[r²SCAN+rVV10] a-Si₄O₅N₂, reaction Si-N + NH3 → Si-NH2 + H-N of one molecule with one Si-N bond, at a typical 1.71 Å bond making Si–N–Si angles of 113° and 129°, target Si bonded to 4 N, leaving N to 3 Si (remark: a learned potential made the glass; other bonds change too; rough, as the saddle's unstable mode wasn't resolved; the attacked bond doesn't fully break): ZPE correction to the TS energy (relative to the gas-phase molecule and the empty glass) = 0.13 eV
[r²SCAN+rVV10] bare NiAl(110), surface Al atom (bonded to 6 Ni and 4 Al, and to C of the adsorbate; level with the adsorbate-free surface's top heavy atom) beside intact adsorbed CH3, coverage 1.08 per nm²: length of the shortest aluminum–nickel bond = 2.44 Å, longest Al–Ni bond length = 2.52 Å, minimum bond distance r_min(Al–Al) = 2.86 Å, Al-Al bond length (max) = 2.95 Å, surface–adsorbate Al–C bond length = 2.16 Å
[RPBE-D3//r²SCAN+rVV10] InMe3 adsorbed on amorphous SiO2 with 4.1 Si-CH3 per nm², coverage 0.69 per nm², reacted: split into InC2H6 (on O) and CH3 (on Si), 1 In-C bond opened (remark: not checked against measurements; one small patch, and a learned potential made the glass; other products may be lower): E_ads for reactive adsorption from the gas phase (negative if exothermic) = -1.54 eV
[rev-vdW-DF2//r²SCAN+rVV10] wurtzite CoO(0001) with 5.7 bridging OH per nm² (a model of cobalt's native oxide), reaction OH* + BuSH → SBu* + H2O (BuSH = butanethiol), 1.40 nm² cell (remark: r2SCAN+rVV10 missed its lab check on barriers; includes a rearrangement of the surface; this method nearly closes the oxide's gap): reaction barrier from the adsorbed state = 0.14 eV
[DFT-HSE06] ordered Hf₀.₅Zr₀.₅O₂ in Pc, no. 7, missing oxygen atom (v_O), polar orthorhombic phase, Hf and Zr in alternate (001) planes, charge -1, spin 1/2, on the O site with 2 Hf and 2 Zr at a mean 2.19 Å, about C1 symmetry, nucleus: O with 2 Zr at 2.01 to 2.22 Å and 1 Hf at 2.08 Å, 2.22 Å from the atom with the most spin: smallest-magnitude principal value of the ¹⁷O hyperfine tensor = -6.07 MHz, intermediate-magnitude principal value of the ¹⁷O hyperfine tensor = -6.29 MHz, principal component of A(¹⁷O) with the largest absolute value = -15.7 MHz, core spin-polarisation contribution to A_iso(¹⁷O) = 2.05 MHz
[DFT-HSE06] an O vacancy holding one H in amorphous In-Ga-Zn oxide (In:Ga:Zn = 5:1:3), mean over sites (remark: a learned potential made the glass; not checked against measurements; the RPA puts such levels lower in energy; leaves out sites that trap nothing, so probably too deep for the whole film; some of its traps are shallow in r2SCAN, and may ionise in a larger cell): (-/+) thermodynamic transition level below the conduction band edge = -0.98 eV, thermodynamic transition level ε(+1/-1) measured downwards from the CBM, after any downhill hop in each charge state = -1.24 eV
[DFT-HSE06] an O vacancy near the interface of amorphous SiO2 on amorphous InGaZnO4, 4.2 Å into the amorphous InGaZnO4 from interface 1, at a site bonded to 1 Ga + 2 In (remark: one site in one model; one charge is only metastable; the glass itself may hold the carrier; a nearby site is lower; a lower state of another sort isn't counted; a lower structure may be missing; this method missed its lab check; includes rebonding): energy of the vertical +1 → +2 charge transition level measured from the valence band edge of amorphous InGaZnO₄ = 1.58 eV, relaxation energy after the vertical transition from charge +1 to +2 = 1.21 eV, mass-weighted displacement ΔQ between charge states +2 and +1 = 14.0 amu^½ Å
[LAK + Landauer transport] Mo-for-Si substitution at the (110) twin boundary of MnP-structure NiSi, 1.47 solute atoms/nm² (remark: the same calculation in r2SCAN missed its lab check on pure metals' clean boundaries; may not be converged): segregation-induced change in GB specific resistance = 0.51 fΩ m², specific resistance = 1.70 fΩ m², mean electron reflectance = 50.4 %, Landauer–Büttiker conductance per unit area = 0.2972 ×10¹⁵ S/m²
[rev-vdW-DF2] CH2OH adsorbed on Si-terminated C49-TiSi2(021) (axes a < c < b): shortest interfacial C–Si bond, adsorbate C to surface Si = 1.92 Å, shortest interfacial O–Ti bond, adsorbate O to surface Ti = 2.23 Å, d(C–H) in the adsorbate = 1.10 Å, d(C–O) in the adsorbate = 1.46 Å, d(O–H) in the adsorbate = 0.98 Å
[r²SCAN ΔSCF on r²SCAN+rVV10 geometries] bare (1̄11) surface of monoclinic HfO₂, surface O atom (bonded to O and 3 Hf; 2.2 Å below the adsorbate-free surface's top heavy atom) beside reacted F2 (split into 2 × F (on Hf)), adsorbate coverage of 0.76 per nm² (remark: its lab check passed, but had no case like this; other products may be lower): O 1s initial-state shift vs. the substrate line = 2.19 eV
[CCSD(T)//ωB97X-D3(BJ)] gaseous SnCp, name: (cyclopentadienyl)tin (remark: not checked against measurements): VIE = 5.80 eV, IE_ad = 5.10 eV, vertical electron affinity = 0.41 eV, adiabatic electron affinity (rearranged anion) = 0.85 eV, vertical electron detachment energy of the rearranged anion = 1.27 eV
[r²SCAN+rVV10] 3-atom Ag cluster on TiN(111) capped by 1 ML NH occupying the N sites of the following layer, without surface reaction (remark: this method missed its lab check; an idealized termination): energy of the heaped or upright form less the flat-lying form = -0.31 eV
[HSE06 on r²SCAN geometries] amorphous InGaZnO₄ with a low mass density of 5.24 g cm⁻³, Zn atom (neighbours O at 1.95, 1.95, 2.01 and 2.01 Å; nearest metal Zn at 2.96 Å; 4.18 Å from the defect) at interstitial H (charge 0; as H on metal; nearest metals Zn at 1.8 Å, Ga at 3.1 Å, Zn at 3.2 Å, In at 3.2 Å and In at 3.3 Å) (remark: a learned potential made the glass; this form is never the stable one in HSE06): spin-up minus spin-down s-electron count in the atomic PAW sphere = 0.001 electrons, p-orbital spin population in the atom's PAW sphere = 0.005 electrons, atomic d spin population ρd within the PAW radius = 0.004 electrons
[ωB97M-V//ωB97X-D3(BJ)] gas-phase ligand exchange MoH2Cp2 + AlH3 → MoH3Cp + AlH2Cp: triplet-path quantum tunneling correction factor (Eckart method, highest TS, T = 100 °C) = 1, triplet-path quantum tunneling correction factor (Eckart method, highest TS, T = 200 °C) = 1, triplet-path quantum tunneling correction factor (Eckart method, highest TS, T = 300 °C) = 1, triplet-path quantum tunneling correction factor (Eckart method, highest TS, T = 400 °C) = 1
[rev-vdW-DF2//r²SCAN+rVV10] bare W(110) following oxygen adsorption, 3.5 × 10¹⁴ cm⁻² O added, removal of one surface atom as W(g), 0.85 nm^2 surface supercell (remark: not checked against measurements; an upper bound): energy of removal at the most favourable site found, using surface ligands where any are needed = 10.26 eV
[harmonic transition-state theory on r²SCAN+rVV10//rev-vdW-DF2] reaction cyclo[CH(SiH)CHCHCHCH]* → (Cp)* + SiH* on Si-terminated ZrSi2(021) (axes c < a < b) (remark: the same calculation in rev-vdW-DF2 missed its lab check on barriers): log₁₀ of the forward rate constant kf (s⁻¹) at 200 °C = 9.9, log₁₀ of the forward rate constant kf (s⁻¹) at 300 °C = 10.7, log₁₀ of the forward rate constant kf (s⁻¹) at 400 °C = 11.2, base-10 logarithm of the per-site reverse rate constant in s⁻¹ at 300 °C and unit coverages = 5.0